DFT results

compound  space group  system  theory  remark  result
rutile MgF2  P42/mnm  Sc on Mg's site  DD-RSH-CAM  less sure for a partly filled d or f shell; the host's gap may be too wide; this method missed its lab check  (+1/0) donor level above the valence band 10.96 eV; (+1/0) donor level below the conduction band 3.24 eV
excess Mo atom in non-crystalline GeSe2  -  most stable site in each amorphous cell, cell-averaged  HSE06 on r²SCAN geometries  not checked against measurements; a learned potential made the glass; the guest binds to a flaw of the glass in some cells  (+2/+1) double donor level above the valence band 0.09 eV; (+1/0) donor level above the valence band 0.67 eV
a vacancy of O in free-standing monolayer SnO  -  -  dielectric-dependent range-separated hybrid r²SCAN  such values missed their lab check  (-1/-2) double acceptor level above the valence band 4.31 eV; (-1/-2) double acceptor level below the conduction band 1.31 eV; ε(-1/-2) − E_vac -2.74 eV
rhombohedral perovskite LaAlO3  -  point defect As(Al)  DD-RSH-CAM  r2SCAN misplaces the host's 4f levels; the host's gap may be too wide  (+2/0) transition level above the valence band 4.68 eV; (+2/0) transition level below the conduction band 1.71 eV
Sc_W in free-standing monolayer 2H-WSe2  -  -  HSE  such values missed their lab check  (+1/0) donor level above the valence band -0.10 eV; (+1/0) donor level below the conduction band 2.17 eV; ε(+1/0) − E_vac -5.57 eV; (0/-1) acceptor level above the valence band 0.91 eV; (0/-1) acceptor level below the conduction band 1.17 eV; ε(0/-1) − E_vac -4.57 eV
zircon-type ZrSiO4  -  point defect Ar(i)  DD-RSH-CAM  the carriers may be the host's own; a lower state may be missing; the guest may have taken a host atom's site; this method missed its lab check  (+2/0) transition level above the valence band 2.82 eV; (+2/0) transition level below the conduction band 5.15 eV
zinc-blende BP  F-43m, no. 216  point defect Ru(i)  r²SCAN with HSE06 band edges  a lower state may be missing; less sure for a partly filled d or f shell; a charge may not be stable; an unsure finite-size correction  (+2/+1) double donor level above the valence band 0.12 eV; (+2/+1) double donor level below the conduction band 1.84 eV
wurtzite AlN  P6_3mc, no. 186  point defect N(Al), net magnetization 2 μB (q = -2), 1 μB (q = -3), metastable geometry for q = -3  r²SCAN  this method missed its lab check  (-2/-3) triple acceptor level above the valence band 3.56 eV; (-2/-3) triple acceptor level below the conduction band 1.34 eV
lone Cl adatom on free-standing phosphorene-like (puckered) monolayer SnS  -  -  r²SCAN+rVV10+SOC  one charge is never the lowest in HSE06 (negative U); such values missed their lab check  (+1/0) donor level above the valence band 0.57 eV; (+1/0) donor level below the conduction band 1.22 eV; ε(+1/0) − E_vac -4.40 eV; (0/-1) acceptor level above the valence band 0.64 eV; (0/-1) acceptor level below the conduction band 1.14 eV; ε(0/-1) − E_vac -4.32 eV
alpha-Al2O3  -  point defect Rh(Al)  HSE  less sure for a partly filled d or f shell; the host's gap may be too narrow  (-2/-4) transition level above the valence band 7.67 eV; (-2/-4) transition level below the conduction band 0.44 eV
sinoite (Si2ON2)  -  point defect H(i)  HSE  a lower state may be missing; the host's gap may be too narrow  (+1/-1) transition level above the valence band 3.81 eV; (+1/-1) transition level below the conduction band 2.79 eV
BN  F-43m  interstitial Mo  G0W0 from r²SCAN + r²SCAN relaxation energies  a lower state may be missing; less sure for a partly filled d or f shell; an unsure finite-size correction; the host's gap may be too narrow; not converged with the cell's size; not checked against measurements  (+3/+2) triple donor level above the valence band 1.86 eV
β-Ga2O3  C2/m  interstitial N  r²SCAN with HSE06 band edges  a lower state may be missing; a charge may not be stable; the host's gap may be too narrow  (+2/+1) double donor level above the valence band 1.61 eV; (+2/+1) double donor level below the conduction band 2.58 eV
extra Pd atom on the surface of free-standing pentagonal monolayer PdS2  -  -  HSE  such values missed their lab check  (+1/0) donor level above the valence band 0.27 eV; (+1/0) donor level below the conduction band 1.92 eV; ε(+1/0) − E_vac -5.94 eV
cubic GaSb  -  point defect Cu(Ga)  DD-RSH-CAM  an unsure finite-size correction; spin-orbit coupling matters here, and is left out; may be too deep; less sure for a partly filled d or f shell; a charge may not be stable; this method missed its lab check  (0/-1) acceptor level above the valence band 0.19 eV; (0/-1) acceptor level below the conduction band 0.82 eV; (-1/-2) double acceptor level above the valence band 0.36 eV; (-1/-2) double acceptor level below the conduction band 0.65 eV
FeSi-type RuSi  -  point defect Ti(i)  DD-RSH-CAM + a hydrogenic model with r²SCAN's band mass  an unsure finite-size correction; a lower state may be missing; the guest may have taken a host atom's site; spin-orbit coupling matters here, and is left out; less sure for a partly filled d or f shell; a level near a band edge may be too shallow; this method missed its lab check  (+2/+1) double donor level above the valence band 0.42 eV; (+2/+1) double donor level below the conduction band 0.04 eV
Ru_S in free-standing monolayer 2H-MoS2  -  -  r²SCAN+rVV10+SOC  such values missed their lab check  (+1/0) donor level above the valence band 0.19 eV; (+1/0) donor level below the conduction band 1.54 eV; ε(+1/0) − E_vac -5.93 eV; (0/-1) acceptor level above the valence band 1.82 eV; (0/-1) acceptor level below the conduction band -0.09 eV; ε(0/-1) − E_vac -4.30 eV
alpha-quartz SiO2  P3_221, no. 154  point defect F(i), lowest formation energy configuration for each q  HSE  not checked against measurements  (0/-1) acceptor level above the valence band 2.06 eV; pressure coefficient of the (0/-1) charge transition level with respect to the valence band edge 15 meV/GPa; pressure coefficient of E_C − ε(0/-1) 90 meV/GPa
ordered Hf0.5Zr0.5O2  P2_1, no. 4  point defect Si(O), ordered alloy, 2a site coordinated by 2 Zr, 1 Hf and 1 O at an average distance of 2.21 Å  r²SCAN with HSE06 band edges  the host's gap may be too narrow  (0/-2) transition level above the valence band 4.52 eV; (0/-2) transition level below the conduction band 1.19 eV
Re on Hf's site beside a vacancy of S in free-standing monolayer 1T-HfS2  -  -  rev-vdW-DF2  such values missed their lab check  (+2/+1) double donor level above the valence band 0.21 eV; (+2/+1) double donor level below the conduction band 1.01 eV; ε(+2/+1) − E_vac -6.31 eV; (+1/0) donor level above the valence band 0.54 eV; (+1/0) donor level below the conduction band 0.68 eV; ε(+1/0) − E_vac -5.98 eV
ZrO2  Pca21  As on O's site, on the 4a site with 3 Zr + 1 O neighbours at a mean 2.23 Å  r²SCAN with HSE06 band edges  an unsure finite-size correction; the host's gap may be too narrow; this method missed its lab check  (+5/+3) transition level above the valence band 2.24 eV; (+5/+3) transition level below the conduction band 3.26 eV
Bi on O's site in free-standing monolayer BiOCl  -  -  HSE  the same atoms are lower as another defect; one charge is never the lowest in HSE06 (negative U); such values missed their lab check  (+1/0) donor level above the valence band 2.45 eV; (+1/0) donor level below the conduction band 1.32 eV; ε(+1/0) − E_vac -5.73 eV; (0/-1) acceptor level above the valence band 2.19 eV; (0/-1) acceptor level below the conduction band 1.58 eV; ε(0/-1) − E_vac -5.99 eV
interstitial O in amorphous In-Ga-Zn oxide (In:Ga:Zn = 1:3:2)  -  at a site where it rests at charge 0 as a peroxide ion, with O bonded to Ga at 1.87 Å, Zn at 2.06 Å, Zn at 2.44 Å, and O bonded to Zn at 1.94 Å, Zn at 1.99 Å  HSE  a learned potential made the glass; not checked against measurements, and a related check on crystals missed; one site in one model  (0/-2) transition level above the valence band 1.76 eV
isolated zirconium adatom on an unsupported 2H-WS2 monolayer  -  -  HSE  such values missed their lab check  (+2/+1) double donor level above the valence band 0.40 eV; (+2/+1) double donor level below the conduction band 1.96 eV; ε(+2/+1) − E_vac -5.71 eV